Simulation summary

formula & symmetry & system & functional & result \\
\hline
Y$_{4}$O & Pm$\bar{3}$m, cubic & N incorporated on the O sublattice, substituted fraction x = 1/8 & DFT-PBEsol & near-Fermi-level density of states (DOS, window half-width ≈ 0.4 eV) 1.136 states/eV per atom \\
Rh$_{3}$Ir$_{3}$Pu$_{2}$B$_{4}$ & P6/mmm, hexagonal & - & DFT (LDA) & near-Fermi-level density of states (DOS, window half-width ≈ 0.4 eV) 1.129 states/eV per atom; spin polarisation in the vicinity of the Fermi level 74.80 %; highest spin magnetic moment among all atomic sites 4.792 μB \\
Hf$_{4}$SiN$_{3}$ & P6$_{3}$/mmc, hexagonal & neutral C in an interstitial position, 48 atoms per supercell & WC & near-Fermi-level density of states (DOS, window half-width ≈ 0.4 eV) 0.311 states/eV per atom \\
Al$_{3}$PdCa$_{3}$Ge$_{2}$ & P31m, trigonal & Ga incorporated on the Ge sublattice, substituted fraction x = 1/6 & vdW-DF-cx & near-Fermi-level density of states (DOS, window half-width ≈ 0.4 eV) 0.408 states/eV per atom \\
Ag$_{2}$Pd$_{5}$La & C2/m, monoclinic & Au incorporated on the Pd sublattice (next to 4 Ag, 2 La and 6 Pd), substituted fraction x = 1/20 & DFT-r2SCAN & near-Fermi-level density of states (DOS, window half-width ≈ 0.4 eV) 0.233 states/eV per atom \\
Ni$_{3}$PtRu$_{3}$Ge$_{4}$ & P3m1, trigonal & neutral vacant Ge site (8-fold site), 33 atoms per supercell & HISS & near-Fermi-level density of states (DOS, window half-width ≈ 0.4 eV) 0.447 states/eV per atom \\
CsCl-type CoSi & Pm-3m & Fe substituting for Si, 1 in 16 & DFT-r2SCAN & near-Fermi-level density of states (DOS, window half-width ≈ 0.4 eV) 0.444 states/eV per atom; spin polarisation in the vicinity of the Fermi level -55.76 %; net magnetic moment of the simulation cell (spin only) 19.43 μB; highest spin magnetic moment among all atomic sites 3.133 μB \\
Ti4AlC3 & P63/mmc & Hf substituting for Ti (3-fold site), 12.5% Hf & r²SCAN+SOC & near-Fermi-level density of states (DOS, window half-width ≈ 0.4 eV) 0.257 states/eV per atom \\
Ag$_{5}$Pt$_{3}$ & R$\bar{3}$m, rhombohedral & - & DFT-r2SCAN & near-Fermi-level density of states (DOS, window half-width ≈ 0.4 eV) 0.379 states/eV per atom \\
AuCu4Sn & F-43m & Ga substituting for Sn, 1 in 4 & DFT-HSE06 & near-Fermi-level density of states (DOS, window half-width ≈ 0.4 eV) 0.315 states/eV per atom \\
ScNi7 & P-6m2 & neutral Ni vacancy (site 1 of 3), 24-atom cell & DFT-r2SCAN & near-Fermi-level density of states (DOS, window half-width ≈ 0.4 eV) 1.008 states/eV per atom; spin polarisation in the vicinity of the Fermi level -64.32 %; net magnetic moment of the simulation cell (spin only) 9.4 μB; highest spin magnetic moment among all atomic sites 0.703 μB \\
L12 Pt3Sn & Pm-3m & Lu substituting for Sn, 1 in 8 & r²SCAN+SOC & near-Fermi-level density of states (DOS, window half-width ≈ 0.4 eV) 0.348 states/eV per atom \\
Al$_{3}$PtTaTi & Amm2, orthorhombic & Au incorporated on the Pt sublattice, substituted fraction x = 1/6 & DFT-HSE06 & near-Fermi-level density of states (DOS, window half-width ≈ 0.4 eV) 0.310 states/eV per atom \\
Al$_{5}$NiHf & P4/mmm, tetragonal & neutral vacant Ni site, 28 atoms per supercell & r²SCAN+rVV10 & near-Fermi-level density of states (DOS, window half-width ≈ 0.4 eV) 0.347 states/eV per atom \\
Sn$_{2}$Si$_{4}$C$_{3}$Ge$_{3}$ & P1, triclinic & neutral Si-on-Sn antisite (next to 1 C), 24 atoms per supercell & DFT-PBEsol & near-Fermi-level density of states (DOS, window half-width ≈ 0.4 eV) 0.184 states/eV per atom \\
ZnTi$_{2}$N MAX phase & - & Hg incorporated on the Zn sublattice, dopant: Hg, 12.5% & DFT-HSE06 & near-Fermi-level density of states (DOS, window half-width ≈ 0.4 eV) 0.351 states/eV per atom \\